Task: estimate the LAK on r²SCAN geometries result for GaN (P63mc) with Bi on 6.25% of the N sites (2.7×10²¹ cm⁻³) (periodic array of neutral dopants, at the undoped r2SCAN lattice, no spin-orbit coupling) (remark: not checked against measurements; the doped cell is a semimetal).
Answer: calculated ⟨E_IB⟩ − E_V of the lowest gap impurity band 0.60 eV, calculated impurity band bottom of the lowest in-gap band, above the VBM 0.02 eV, calculated E_top − E_VBM of the lowest in-gap impurity band 0.92 eV, occupancy of the lowest-energy impurity band lying in the gap 100 %, percentage of the lowest impurity band in the gap residing on Bi 34 % and weight on atoms neighboring Bi of the lowest impurity band in the band gap 27 %

Task: estimate the r²SCAN+rVV10 result for O₂ on hydroxylated α-Al₂O₃(11̄02) (4.1 terminal OH, 4.1 bridging OH per nm²) (molecularly adsorbed at 0.82 per nm²).
Answer: shortest O(adsorbate)-Al(surface) bond length 2.25 Å and largest O-O bond length change, adsorbed minus free molecule 0.002 Å

Task: estimate the RPBE//rev-vdW-DF2 result for the elementary step SiH₃Cl* → SiH₃* + Cl* on the F-precovered (5.1 per nm²) Si-terminated PtSi(011) surface, axes b < a < c (1.58 nm² of surface per periodic cell) (remark: not checked against measurements; the surface itself rearranges; the layer rearranges into a higher form than its reference, and a lower one may exist).
Answer: Δ_rE for separately adsorbed species 0.47 eV

Task: estimate the HSE06 on r²SCAN geometries result for an In atom (bonded to 5 O; to 6 O without the defect; 2.77 Å from the defect) at an O vacancy holding one H (charge +1; as H on metal; the missing O was bonded to 3 In and 1 Ga; nearest metals Ga at 1.8 Å, In at 2.2 Å, In at 2.3 Å, In at 2.8 Å and Ga at 3.4 Å) in amorphous oxide of In and Ga in the atomic ratio 3:1 (remark: such values missed their lab check, which had only other elements; a learned potential made the glass).
Answer: ¹¹⁵In NQCC (C_Q) -200 MHz

Q: What does r²SCAN give for scandium segregated at the Mo(110)∥Ru(0001) coincidence interface (areal solute density 1/1.05 nm⁻², commensurate 15:16 surface cells, θ = 24.7°, ε(Ru) = 3%, 0.9%) (remark: this method missed its lab check; an idealized interface, with no sites tried inside the Ru)?
A: The free-surface minus interface segregation energy per solute atom (Rice-Wang, negative = embrittling), with the solute on the Mo fracture surface is -0.67 eV and the ΔW_sep (solute on the Mo fracture surface) is -0.10 J/m².

Task: estimate the LDA on r²SCAN+rVV10 geometries result for a ferroelectric Pca2_1 HfO₂(001) film sandwiched between W(110) electrodes under short-circuit conditions (8 cation planes thick, bcc W strained to fit the film, abrupt single-domain model, polarization counted from cubic fluorite, with 1 O added for each outermost cation at its top interface, polarized away from the top interface) (remark: not checked against measurements; includes any change in the interface's reconstruction).
Answer: excess-oxygen formation energy at the initially stoichiometric interface (uncorrected, chemical potential set by O₂ at 0 K) -4.35 eV per O added

Q: What does HSE give for V_In near the In₀.₅Ga₀.₅As/InP(001) interface, with the In₀.₅Ga₀.₅As pseudomorphic (z = 0.8 Å into InP, with z = 0 at interface 1, site surrounded by 2 As and 2 P nearest neighbours) (remark: one site in one model; a metastable level; the defect moves or rebonds away from this site; this method missed its lab check)?
A: The +3/+2 CTL relative to the In₀.₅Ga₀.₅As VBM is 0.21 eV, the trap level (+3/+2) below E_C of In₀.₅Ga₀.₅As is 0.30 eV, the +3/+2 CTL relative to the InP VBM is 0.68 eV and the trap level (+3/+2) below E_C of InP is 0.64 eV.

Task: estimate the HSE result for Se on the O site (Se_O) in monoclinic zirconia (#14) (3-fold Zr-coordinated O site, mean distance 2.09 Å, total magnetic moment 0 μB for q = 0 and 1 μB for q = -1) (remark: such energies were too low in their lab check).
Answer: optical ionization energy (vertical) for electron detrapping from charge -1 1.07 eV

Task: estimate the harmonic transition-state theory on r²SCAN+rVV10//rev-vdW-DF2 result for the surface reaction NH₂* → NH* + H* on CsCl-type RuSi (110), Ru/Si-terminated, carrying 14.4 Si per nm² beforehand (0.97 nm² of surface per periodic cell) (remark: the same calculation in rev-vdW-DF2 missed its lab check on clean surfaces' barriers; the surface itself rearranges).
Answer: log10(k_f/s⁻¹) at 200 °C 7.9, log10(k_f/s⁻¹) at 300 °C 8.5, log10(k_f/s⁻¹) at 400 °C 8.9 and base-10 logarithm of the per-site reverse rate constant in s⁻¹ at 300 °C and unit coverages 5.6

Task: estimate the HSE result for near-interface H interstitial in the o-Hf₀.₅Zr₀.₅O₂(100)/a-Al₂O₃ stack (distance to interface 2 = 2.1 Å, in a-Al₂O₃, CN(O) = 1 at q = +1, CN(Al) = 1 at q = -1) (remark: one site in one model).
Answer: total spin magnetic moment (q = +1) 0.00 μB, H–O bond length, the shortest bond of the H atom, in charge state +1 1.011 Å and IAO charge of the H atom, charge state +1 0.38 e

Q: What does HSE06 (partly with r²SCAN force constants) + T-matrix give for W on the B site (W_B) in zinc-blende boron phosphide (q = +1, spin state 2S = 2) (remark: not checked against measurements; leaves out scattering by the defect's spin or reorientation; from a small supercell, whose images affect the defect strongly)?
A: The lowest resonance frequency in phonon scattering from the phase shifts, including broad resonances is 2.6 THz.

Q: What does r²SCAN+rVV10 give for single Sc atom on free-standing monolayer 1H-MoTe₂ with one Te of the top layer substituted by O (adsorption geometry, approach from the underside)?
A: The Bader effective charge of Sc, positive for electron loss is 1.15 e, the Hirshfeld magnetic moment of Sc is 1.20 μB, the net spin moment is 1 μB and the nearest-neighbor Sc–Te distance is 2.78 Å.

Q: What does PBE0-D3(BJ)/SMD//B3LYP-D4 give for the aqueous oxidation of the Si-Sb bond of SiH2(OH)-SbH2 (a cluster model of antimony-doped silicon) by H2O2 with HCl (3 additional explicit water molecules, 1 M preassociated etchant, stepwise oxidation) (remark: this method missed its lab check)?
A: The ΔG‡ at 25 °C (maximum rise in G from the reactants or any prior minimum) is 78.9 kJ/mol and the log10 of the per-bond transition state theory rate in s⁻¹ at 25 °C with 1 M preformed etchant complex is -1.0.

Task: estimate the PBEsol ΔSCF on r²SCAN geometries result for an As–Sb defect pair (As_Ge–Sb_Ge) in germanium (Ge) (at the measured lattice, charge 0, atom: Ge with 1 As at 2.43 Å and 3 Ge at 2.45 to 2.46 Å, 2.4 Å from the defect) (remark: such values missed their lab check; one k-point can split like atoms by about 0.3 eV).
Answer: ΔE_B(Ge 2p) relative to the perfect crystal 0.03 eV

Q: What does HSE06 on r²SCAN geometries give for an H atom (neighbours Zn at 1.72 Å (which has 4 O), In at 1.76 Å (4 O); nearest O at 2.22 and 2.64 Å) at interstitial H (charge -1; as H on metal; nearest metals Zn at 1.7 Å, In at 1.8 Å, Zn at 2.8 Å, Ga at 3.1 Å and In at 3.2 Å) in amorphous mixed oxide of indium, gallium and zinc in the atomic proportions 3:1:1 (remark: such values missed their lab check, which had only other elements; a learned potential made the glass; usually not the lowest form at this charge)?
A: The NQCC C_Q for ²H is 0.069 MHz and the η (EFG) is 0.33.

Q: What does RPBE on rescaled PBEsol geometries give for a free-standing (111) slab, 1 nm thick, of nickel (Ni) (#225) (number of atomic layers: 5, T: 300 K, transport axis: [12̄1]) (remark: not checked against measurements)?
A: The width-normalised ballistic conductance for a chemical potential shift of -0.2 eV is 18.6 G₀/nm, the width-normalised ballistic conductance for a chemical potential shift of -0.1 eV is 19.5 G₀/nm, the width-normalised ballistic conductance for a chemical potential shift of +0.1 eV is 20.6 G₀/nm and the width-normalised ballistic conductance for a chemical potential shift of +0.2 eV is 18.6 G₀/nm.

Task: estimate the PBEsol ΔSCF on r²SCAN+rVV10 geometries result for a Si atom (bonded to N and 3 C) of intact adsorbed SiMe3(NH2) on clean (111) surface of copper (adsorbate coverage of 1.14 per nm²) (remark: its lab check passed, but had no case like this; the hole is probably overscreened in this small cell).
Answer: binding energy of the Si 2p3/2 photoemission line (zero at the Fermi level, calibrated using one measured line) 101.05 eV

Q: What does harmonic transition-state theory on optB88-vdW//rev-vdW-DF2 give for CH₃OH* → CH₃O* + H* on Mo(110) precovered with 12.5 CO/nm² (1.12 nm² of surface per periodic cell) (remark: the same calculation in rev-vdW-DF2 missed its lab check on clean surfaces' barriers)?
A: The log10(k_f/s⁻¹) at 200 °C is 7.5, the log10(k_f/s⁻¹) at 300 °C is 8.4, the log10(k_f/s⁻¹) at 400 °C is 9.0 and the base-10 logarithm of the per-site reverse rate constant in s⁻¹ at 300 °C and unit coverages is 1.3.

Task: estimate the RPBE on r²SCAN geometries result for substitutional zinc on an molybdenum site in a-MoN (mean across local environments, one per site) (remark: not checked against measurements; a learned potential made the glass; other atoms move most in some hops; only 2 sites gave a value; sites were chosen for an easy hop of the host's atom).
Answer: migration barrier into a neighboring Mo vacancy 0.44 eV

Q: What does r²SCAN give for Rh migration by the vacancy mechanism in VN (P-6m2) (on N's site, paired with a vacancy of N)?
A: The Bader charge of Rh in the lowest-energy configuration is -0.60 e, the m_Rh, lowest-energy state is 0 μB, the ΔV_rel (ground state) is 11.4 Å^3, the shortest Rh-V distance in the lowest-energy state is 2.22 Å and the shortest Rh-N distance in the lowest-energy state is 2.28 Å.

Q: What does rev-vdW-DF2 give for Ir(cod)Cp adsorbed on Ir(100) (cod: 1,5-cyclooctadiene) (remark: this method missed its lab check)?
A: The formation energy (against Ir(cod)Cp(g)) is -1.78 eV and the formation energy referenced to solid Ir and gas-phase CH₄ and H₂ is 12.56 eV.

Q: What does HSE06-D3(BJ)//r²SCAN+rVV10 give for the reaction Al* + 3 F* + 3 Hdmae(g) → Al vacancy + Al(dmae)3(g) + 3 HF(g) (dmae = 2-dimethylaminoethoxide) at a top Al atom (originally bonded to 5 F) on five-coordinate site of α-AlF₃(011̄2) (simulation cell with a 1.92 nm² cross-section parallel to the surface) (remark: r2SCAN+rVV10 missed its lab check on which materials etch)?
A: The overall energy of reaction per atom etched is 5.03 eV.

Task: estimate the r²SCAN on HSE06 geometries result for an O–Sn defect pair (O_C–Sn_C) in carbon (C) (#227) (charge +1, spin 1/2, about Cs symmetry, nucleus: C with 4 C at 1.51 to 1.56 Å, 1.51 Å from the atom with the most spin) (remark: in a test radical the isotropic part was over 25% off the all-electron value).
Answer: carbon-13 contact hyperfine coupling -19.2 MHz and anisotropic ¹³C HFC A_aniso (A∥ = A_iso + 2A_aniso) -0.64 MHz

Q: What does PBEsol on rescaled r²SCAN geometries give for interstitial Cl (Clᵢ) in tungsten carbide (WC) (#187) (lowest-energy site, Cl referenced to gas-phase Cl₂) (remark: not checked against measurements; the small cell strains the interstitial, raising its energy)?
A: The solution energy E_sol excluding zero-point energy is 8.18 eV and the dissolution energy with r2SCAN zero-point correction is 8.24 eV.